Simulation summary

| compound | symmetry | system | theory | remark | result | lab value |
|---|---|---|---|---|---|---|
| LiCu3Al4Te8 | P-4 | - | DFT (r2SCAN) | - | E_form -0.5 eV atom⁻¹ | - |
| Co2RhGa2 | I4/mmm | - | r2SCAN+rVV10 | the magnetic order is undecided | largest atomic magnetic moment 1.69 μB; magnetic polarization J 0.57 T; modulus of the electron spin polarization P(EF) 49 %; energetic preference for ferromagnetism over the lowest-lying alternative ordering 2 meV per magnetic atom | - |
| LiMg2BiTe | R3m | - | r2SCAN+rVV10 | - | atomic volume 29 Å³/atom | - |
| CsKAg4Te2Se | P4/nmm | - | r2SCAN+rVV10 | - | atomic volume 28 Å³/atom | - |
| Cs4SnTe4 | I-42m | - | AFQMC on the volume (against r2SCAN+rVV10) | - | volume correction ΔV/V from AFQMC -0.5 % | - |
| In2RuMoSe6 | P1 | - | r2SCAN+rVV10 | - | atomic volume 24 Å³/atom | - |
| LiInSnSe4 | I2_12_12_1 | - | HSEsol | - | calculated minimum vertical gap between the valence and conduction bands 1.92 eV; calculated band gap with SOC 1.83 eV; mass density 5.14 g/cm³; energy relative to competing phases 61 meV per atom | - |
| NbMnCo | Cmcm | - | DFT (r2SCAN) | - | largest atomic magnetic moment 2.79 μB; magnetic polarization J 0.98 T; modulus of the electron spin polarization P(EF) 27 %; energetic preference for ferromagnetism over the lowest-lying alternative ordering 17 meV per magnetic atom | - |
| SrAuSnF7 | P-1 | - | DFT (r2SCAN) | - | E_form -2.7 eV atom⁻¹ | - |
| BaGeO2 | Pbcm | - | DFT (r2SCAN) | - | atomic volume 19 Å³/atom | - |
| CsRbKAuPb3Sn | Pc | (0 1 0) slab | r2SCAN+rVV10 | - | γ_surf 0.5 J m⁻² | - |
| CoGaSe3 | Cmc2_1 | - | r2SCAN+rVV10 | - | mass density 5.74 g/cm³; energy relative to competing phases 44 meV per atom; E_coh per atom 3.71 eV atom⁻¹ | - |
| Mn(O2)(SO4)·7H2O | P-1 | - | r2SCAN+U+rVV10 | - | largest atomic magnetic moment 2.45 μB; magnetic polarization J 0.00 T; energetic preference for ferromagnetism over the lowest-lying alternative ordering -54 meV per magnetic atom | - |
| Sc3GaO4 | P2_1/m | - | DFT (r2SCAN) | - | mass density 3.90 g/cm³; energy relative to competing phases 271 meV per atom; E_coh per atom 6.31 eV atom⁻¹; total DOS at the Fermi energy 0.24 per eV per atom | - |
| CeMnCl6 | P2/c | - | r2SCAN+U | - | calculated minimum vertical gap between the valence and conduction bands 0.80 eV | - |
| NiCoMnMo4B7N7SeS7Cl6 | P3 | (0001) slab | r2SCAN+rVV10 | - | γ_surf 0.2 J m⁻² | - |
| Cu2HgRuSe4 | Pca2_1 | - | r2SCAN+rVV10 | - | magnetic moment per atom 0.0 μ_B/atom | - |
| LaFe4Si2 | R-3m | - | DFT (r2SCAN) | - | atomic volume 16 Å³/atom | - |
| Li2(OH)Cl | Pnma | - | DFT (r2SCAN) | - | magnetic moment per atom 0.0 μ_B/atom | - |
| BaNb2Ni | Cmce | - | DFT (r2SCAN) | - | E_form 0.0 eV atom⁻¹ | - |
| Sr2TeO5 | I-4 | - | DFT (r2SCAN) | - | calculated VBM–CBM gap 2.4 eV | - |
| Sc3MgFeCo | R3m | - | DFT (r2SCAN) | - | atomic volume 19 Å³/atom | - |
| WNi3P4 | P-6m2 | - | PET-MAD, harmonic, on a structure that the potential relaxed and DFT didn't | - | lowest Γ-point optical phonon frequency from a machine-learned potential (negative if imaginary) 45 cm⁻¹; highest Γ-point phonon frequency without LO-TO splitting (machine-learning potential) 361 cm⁻¹; lowest phonon frequency at cell-doubling wavevectors from a machine-learning potential (negative if imaginary) 24 cm⁻¹; largest imaginary phonon frequency from a machine-learning potential (given as negative, 0 if none) 0 cm⁻¹; maximum phonon frequency (machine-learning potential) 415 cm⁻¹; first moment of the normalised phonon DOS from a machine-learned potential 241 cm⁻¹ | - |
| La2ZnNiS6 | P2_1/c | - | r2SCAN+rVV10 | - | magnetic moment per atom 0.0 μ_B/atom | - |
| Cs6MgGe6Si2 | Fmm2 | - | hybrid DFT (HSE06) | - | calculated VBM–CBM gap 1.9 eV | - |
| Pb5Ta4O15 | P-3m1 | - | r2SCANh | - | magnetic moment per atom 0.0 μ_B/atom | - |
| NbNiB | Pnma | - | DFT (r2SCAN) | - | E_form -0.6 eV atom⁻¹ | - |
| Li2CrSi4O10 | P-1 | - | r2SCAN+U+rVV10 | - | E_form -2.8 eV atom⁻¹ | - |
| zinc-blende AlP | F-43m | - | hybrid DFT (HSE06) | - | calculated minimum vertical gap between the valence and conduction bands 4.20 eV | smallest direct gap = 3.6 eV (298 K, at zone centre) |
| CaMnTiN3 | C2/m | - | DFT (r2SCAN) | - | atomic volume 12 Å³/atom | - |
| Mg3RuO5 | C2/c | - | DFT (r2SCAN) | - | atomic volume 10 Å³/atom | - |
| Sr2AgF7 | P21 | - | DFT (r2SCAN) | - | mass density 4.78 g/cm³; energy relative to competing phases 14 meV per atom; E_coh per atom 4.28 eV atom⁻¹ | - |